First-principles data

Task: estimate the r2SCAN+U shifted to the HSE06 gap result for NiS3O9 (Cc).
Answer: direct absorption onset at α = 1 μm⁻¹ 3.69 eV, calculated blueshift of the absorption onset from the bandgap 0.11 eV, direct absorption onset at α = 10 μm⁻¹ 4.60 eV, direct contribution to the absorption coefficient at 589 nm 0.00 per μm and ideal PCE at 0.5 μm absorber thickness (direct transitions only) 0.5 %

Task: estimate the r2SCAN shifted to the HSE06 gap result for orthorhombic Ag2Ta2O3F6 (P2_12_12_1).
Answer: direct absorption onset at α = 1 μm⁻¹ 4.83 eV, calculated blueshift of the absorption onset from the bandgap 0.01 eV, direct absorption onset at α = 10 μm⁻¹ 4.91 eV, direct contribution to the absorption coefficient at 589 nm 0.00 per μm and ideal PCE at 0.5 μm absorber thickness (direct transitions only) 0.0 %

Task: estimate the r2SCAN shifted to the HSE06 gap result for monoclinic Rb2UO2F4 (C2/m).
Answer: direct absorption onset at α = 1 μm⁻¹ 6.12 eV, calculated blueshift of the absorption onset from the bandgap 1.12 eV, direct absorption onset at α = 10 μm⁻¹ 6.49 eV, direct contribution to the absorption coefficient at 589 nm 0.00 per μm and ideal PCE at 0.5 μm absorber thickness (direct transitions only) 0.0 %

Task: estimate the r2SCAN+U shifted to the HSE06 gap result for MnInVF6 (C2).
Answer: direct absorption onset at α = 1 μm⁻¹ 3.15 eV, calculated blueshift of the absorption onset from the bandgap 0.05 eV, direct absorption onset at α = 10 μm⁻¹ 5.26 eV, direct contribution to the absorption coefficient at 589 nm 0.00 per μm and ideal PCE at 0.5 μm absorber thickness (direct transitions only) 2.5 %